{"compound": "transition state for gas-phase ligand exchange between SiH2(CH3)2 and AlH3 to give SiH3CH3 and AlH2(CH3)", "system": "via the spin-singlet route", "method": "ωB97X-D3(BJ)", "Si-C distance (breaking bond) [Å]": 2.30, "Si-C Mayer bond order (breaking bond)": 0.51, "Al-H distance (breaking bond) [Å]": 1.66, "Al-H Mayer bond order (breaking bond)": 0.46, "Si-H distance (forming bond) [Å]": 1.69, "Si-H Mayer bond order (forming bond)": 0.42}
{"compound": "the first transition state in the aqueous cleavage of the Si-C bond of SiF3-CH2CH2SiH3 (a cluster model of SiC or SiCO) by acid hydrolysis with H3O⁺", "system": "3 further explicit waters, etchant at 1 mol/L, associative path; at this point: Si-O forms", "method": "B3LYP-D4/C-PCM", "Si-C distance (bond to the leaving group) [Å]": 1.849, "magnitude of the imaginary frequency [cm-1]": 120, "Si-O distance (forming bond) [Å]": 2.216, "angle between the forming bond and the bond to the leaving group [degrees]": 86}
{"compound": "SiF3-CH2Cl(aq)", "system": "prior to attack on the bond marked by the dash", "method": "B3LYP-D4/C-PCM", "Si-C distance (bond to the leaving group) [Å]": 1.841}
{"compound": "second transition state in the aqueous cleavage of the Si-C bond of SiF3-CH2SiH3 (a cluster model of SiC or SiCO) by HF with H3O⁺", "system": "3 further explicit waters, etchant at 1 mol/L, its parts already together, associative path; at this point: Si-C breaks and H transfer", "method": "B3LYP-D4/C-PCM", "Si-C distance (bond to the leaving group) [Å]": 1.939, "magnitude of the imaginary frequency [cm-1]": 566}
{"compound": "the first intermediate in the aqueous cleavage of the Si-C bond of SiF3-CH2F (a cluster model of a low-k film, as made or after a plasma) by F⁻", "system": "3 further explicit waters, etchant at 1 mol/L, associative path; at this point: adduct", "method": "B3LYP-D4/C-PCM", "Si-C distance (bond to the leaving group) [Å]": 1.890}
{"compound": "first intermediate in the aqueous cleavage of the Si-C bond of SiF3-CH=CH2 (a cluster model of a low-k film, as made or after a plasma) by OH⁻", "system": "3 further explicit waters, etchant at 1 mol/L, associative path; at this point: adduct", "method": "B3LYP-D4/C-PCM", "Si-C distance (bond to the leaving group) [Å]": 1.872, "Si-O distance (new bond) [Å]": 1.689, "angle between the new bond and the bond to the leaving group [degrees]": 125}
{"compound": "transition state for gas-phase ligand exchange between AlH(C2H5)2 and SiH4 to give AlH2(C2H5) and SiH3CH2CH3", "system": "via the spin-singlet route", "method": "ωB97X-D3(BJ)", "Si-C distance (forming bond) [Å]": 2.25, "Si-C Mayer bond order (forming bond)": 0.52}
{"compound": "transition state for gas-phase ligand exchange between Co(CH2CHCH2)(CO)3 and SiCl4 to give CoCl(CO)3 and SiCl3CH2CHCH2", "system": "step 2 of 2 on the singlet surface", "method": "ωB97X-V", "Si-C distance (bond that the reaction forms) [Å]": 2.01, "Si-C Mayer bond order (bond that the reaction forms)": 0.79}
{"compound": "the transition state of the gas-phase ligand exchange Al(CH3)2Cl + SiH2I2 → Al(CH3)ClI + SiH2ICH3", "system": "singlet path", "method": "ωB97X-D3(BJ)", "Si-C distance (forming bond) [Å]": 2.31, "Si-C Mayer bond order (forming bond)": 0.50}
{"compound": "intermediate of the gas-phase reaction CoCp(CO)2 + Si(OH)(OSiH3)3 → Co(OH)(CO)2 + Si(OSiH3)3(cyclo[CHCHCHCHCH])", "system": "singlet, with both the old and the new bonds, off the path; second reactant: a molecular model of a lone silanol; surface modeled: silica", "method": "ωB97X-D3(BJ)", "Si-C distance (bond that the reaction forms) [Å]": 1.91, "Si-C Mayer bond order (bond that the reaction forms)": 0.92}
{"compound": "product complex of the gas-phase ligand exchange Pt(MeCp)(CH3)3 + SiCl4 → Pt(MeCp)(CH3)2Cl + SiCl3CH3", "system": "spin-zero state", "method": "ωB97X-D3(BJ)", "Si-C distance (bond that the reaction forms) [Å]": 1.83, "Si-C Mayer bond order (bond that the reaction forms)": 1.20}
{"compound": "the transition state of the gas-phase reaction Hf(CH3O)(MeCp)2(CH3) + Si(NH2)4 → Hf(CH3O)(MeCp)(CH3)(NH2) + Si(NH2)3(cyclo[C(CH3)CHCHCHCH])", "system": "singlet path; second reactant: a molecular model of an amino group; surface modeled: silicon nitride", "method": "ωB97X-D3(BJ)", "remark": "another of the model's groups binds in the highest saddle, which may lie too low", "Si-C distance (forming bond) [Å]": 2.20, "Si-C Mayer bond order (forming bond)": 0.62}